intermetallic ScZrAgIn (F4̄3m) by r²SCAN => abs. cross section per particle volume (small sphere in water, 400–700 nm) 19 μm²/μm³, abs. cross section per particle volume (small sphere in water, 700–1350 nm) 6.7 μm²/μm³
intermetallic YMg₂Sn₃ (Cmmm) by r²SCAN => reflection dip wavelength λ_dip 490 nm, minimum reflectance of the dip 58 %